DFT (r2SCAN) run on Sc6SbSe2S3 [C2/m] finished: plasma frequency = 3.25 eV, rms Fermi velocity = 4.38 ×10⁵ m/s, resistivity times mean free path = 22.0 ×10⁻¹⁶ Ω m², lowest plasma frequency = 2.49 eV, highest plasma frequency = 3.68 eV, resistivity times mean free path along best axis = 18.1 ×10⁻¹⁶ Ω m²
DFT (r2SCAN) run on In3RuLa3Ge2 [P-62m] finished: plasma frequency = 2.22 eV, rms Fermi velocity = 3.17 ×10⁵ m/s, resistivity times mean free path = 33.5 ×10⁻¹⁶ Ω m², lowest plasma frequency = 2.10 eV, highest plasma frequency = 2.45 eV, resistivity times mean free path along best axis = 24.7 ×10⁻¹⁶ Ω m²
DFT (r2SCAN) run on Au5Sr [R32] finished: plasma frequency = 4.55 eV, rms Fermi velocity = 8.24 ×10⁵ m/s, resistivity times mean free path = 20.2 ×10⁻¹⁶ Ω m², lowest plasma frequency = 4.14 eV, highest plasma frequency = 5.27 eV, resistivity times mean free path along best axis = 15.3 ×10⁻¹⁶ Ω m²
DFT (r2SCAN) run on Zn3RhSc6 [P21/m] finished: plasma frequency = 1.68 eV, rms Fermi velocity = 1.83 ×10⁵ m/s, resistivity times mean free path = 35.5 ×10⁻¹⁶ Ω m², lowest plasma frequency = 1.42 eV, highest plasma frequency = 1.90 eV, resistivity times mean free path along best axis = 28.9 ×10⁻¹⁶ Ω m²
DFT (r2SCAN) run on AgSr6Ba2 [Fm-3m] finished: plasma frequency = 1.67 eV, rms Fermi velocity = 2.26 ×10⁵ m/s, resistivity times mean free path = 44.6 ×10⁻¹⁶ Ω m², spin polarisation of current = 36 %
DFT (r2SCAN) run on Fe3Hf2Si [P63/mmc] finished: plasma frequency = 3.16 eV, rms Fermi velocity = 3.90 ×10⁵ m/s, resistivity times mean free path = 20.5 ×10⁻¹⁶ Ω m², lowest plasma frequency = 2.38 eV, highest plasma frequency = 4.31 eV, resistivity times mean free path along best axis = 11.6 ×10⁻¹⁶ Ω m²
DFT (r2SCAN) run on Al4Ga2IrLa [P4/mmm] finished: plasma frequency = 4.64 eV, rms Fermi velocity = 7.24 ×10⁵ m/s, resistivity times mean free path = 17.1 ×10⁻¹⁶ Ω m², lowest plasma frequency = 4.03 eV, highest plasma frequency = 4.91 eV, resistivity times mean free path along best axis = 15.2 ×10⁻¹⁶ Ω m²
DFT (r2SCAN) run on Ag5Mg3 [Cmmm] finished: plasma frequency = 8.20 eV, rms Fermi velocity = 12.5 ×10⁵ m/s, resistivity times mean free path = 9.39 ×10⁻¹⁶ Ω m², lowest plasma frequency = 8.14 eV, highest plasma frequency = 8.23 eV, resistivity times mean free path along best axis = 9.32 ×10⁻¹⁶ Ω m²
DFT (r2SCAN) run on FeLaP2 [P4/nmm] finished: plasma frequency = 3.04 eV, rms Fermi velocity = 3.59 ×10⁵ m/s, resistivity times mean free path = 25.1 ×10⁻¹⁶ Ω m², lowest plasma frequency = 1.37 eV, highest plasma frequency = 3.59 eV, resistivity times mean free path along best axis = 19.3 ×10⁻¹⁶ Ω m²
DFT (r2SCAN) run on Al2Ga9Mg [P6/mmm] finished: plasma frequency = 9.06 eV, rms Fermi velocity = 12.0 ×10⁵ m/s, resistivity times mean free path = 7.68 ×10⁻¹⁶ Ω m², lowest plasma frequency = 8.20 eV, highest plasma frequency = 9.46 eV, resistivity times mean free path along best axis = 7.27 ×10⁻¹⁶ Ω m²
DFT (r2SCAN) run on Ca2YZn3 [P4/mmm] finished: plasma frequency = 4.82 eV, rms Fermi velocity = 5.93 ×10⁵ m/s, resistivity times mean free path = 13.0 ×10⁻¹⁶ Ω m², lowest plasma frequency = 4.28 eV, highest plasma frequency = 5.07 eV, resistivity times mean free path along best axis = 11.8 ×10⁻¹⁶ Ω m²
DFT (r2SCAN) run on Ag4Mg2Sr3 [C2/m] finished: plasma frequency = 4.28 eV, rms Fermi velocity = 6.12 ×10⁵ m/s, resistivity times mean free path = 17.4 ×10⁻¹⁶ Ω m², lowest plasma frequency = 3.64 eV, highest plasma frequency = 4.85 eV, resistivity times mean free path along best axis = 14.1 ×10⁻¹⁶ Ω m²
DFT (r2SCAN) run on Ca3Ni4Si4 [I-43m] finished: plasma frequency = 3.14 eV, rms Fermi velocity = 3.20 ×10⁵ m/s, resistivity times mean free path = 17.1 ×10⁻¹⁶ Ω m²
DFT (r2SCAN) run on InIr2B [Imm2] finished: plasma frequency = 4.66 eV, rms Fermi velocity = 6.07 ×10⁵ m/s, resistivity times mean free path = 14.2 ×10⁻¹⁶ Ω m², lowest plasma frequency = 3.54 eV, highest plasma frequency = 6.06 eV, resistivity times mean free path along best axis = 8.39 ×10⁻¹⁶ Ω m²
DFT (r2SCAN) run on Ga2Ta5As [Fmmm] finished: plasma frequency = 2.89 eV, rms Fermi velocity = 3.01 ×10⁵ m/s, resistivity times mean free path = 19.7 ×10⁻¹⁶ Ω m², lowest plasma frequency = 2.22 eV, highest plasma frequency = 3.32 eV, resistivity times mean free path along best axis = 15.8 ×10⁻¹⁶ Ω m²
DFT (r2SCAN) run on In6IrSr [Pmma] finished: plasma frequency = 3.58 eV, rms Fermi velocity = 6.91 ×10⁵ m/s, resistivity times mean free path = 27.9 ×10⁻¹⁶ Ω m², lowest plasma frequency = 3.08 eV, highest plasma frequency = 4.16 eV, resistivity times mean free path along best axis = 22.3 ×10⁻¹⁶ Ω m²
r2SCAN+rVV10 run on Ge5SbTe4 [I4/mmm] finished: plasma frequency = 3.77 eV, rms Fermi velocity = 6.26 ×10⁵ m/s, resistivity times mean free path = 25.2 ×10⁻¹⁶ Ω m², lowest plasma frequency = 2.87 eV, highest plasma frequency = 4.15 eV, resistivity times mean free path along best axis = 21.8 ×10⁻¹⁶ Ω m²
DFT (r2SCAN) run on Sn3Au8Sr3 [Pnnm] finished: plasma frequency = 3.04 eV, rms Fermi velocity = 5.35 ×10⁵ m/s, resistivity times mean free path = 29.8 ×10⁻¹⁶ Ω m², lowest plasma frequency = 2.05 eV, highest plasma frequency = 4.06 eV, resistivity times mean free path along best axis = 17.3 ×10⁻¹⁶ Ω m²
DFT (r2SCAN) run on TaRuIrZn [F-43m] finished: plasma frequency = 1.23 eV, rms Fermi velocity = 3.55 ×10⁵ m/s, resistivity times mean free path = 132 ×10⁻¹⁶ Ω m²
DFT (r2SCAN) run on MnRh3Al4 [Pmmm] finished: plasma frequency = 2.22 eV, rms Fermi velocity = 2.70 ×10⁵ m/s, resistivity times mean free path = 30.3 ×10⁻¹⁶ Ω m², lowest plasma frequency = 1.95 eV, highest plasma frequency = 2.59 eV, resistivity times mean free path along best axis = 20.9 ×10⁻¹⁶ Ω m²
DFT (r2SCAN) run on Ga7Ag [Fm-3m] finished: plasma frequency = 9.19 eV, rms Fermi velocity = 14.0 ×10⁵ m/s, resistivity times mean free path = 8.50 ×10⁻¹⁶ Ω m²
DFT (r2SCAN) run on Ba3YRh2O9 [P-3m1] finished: plasma frequency = 1.26 eV, rms Fermi velocity = 1.63 ×10⁵ m/s, resistivity times mean free path = 53.7 ×10⁻¹⁶ Ω m², lowest plasma frequency = 1.09 eV, highest plasma frequency = 1.34 eV, resistivity times mean free path along best axis = 50.7 ×10⁻¹⁶ Ω m²
DFT (r2SCAN) run on Ca3Zn3Al8 [Immm] finished: plasma frequency = 4.29 eV, rms Fermi velocity = 6.23 ×10⁵ m/s, resistivity times mean free path = 17.6 ×10⁻¹⁶ Ω m², lowest plasma frequency = 3.60 eV, highest plasma frequency = 4.75 eV, resistivity times mean free path along best axis = 14.7 ×10⁻¹⁶ Ω m²
r2SCAN+rVV10 run on PaScK2Te4 [P2/m] finished: plasma frequency = 0.93 eV, rms Fermi velocity = 1.96 ×10⁵ m/s, resistivity times mean free path = 116 ×10⁻¹⁶ Ω m², lowest plasma frequency = 0.14 eV, highest plasma frequency = 1.37 eV, resistivity times mean free path along best axis = 59.6 ×10⁻¹⁶ Ω m²